First-principles data

When the (11-20) surface of Ag3Cu2Al3 (P3m1) (7.1 Å film) is calculated with PBEsol, the density of states within about 0.2 eV of the Fermi level is 0.322 states/eV per atom.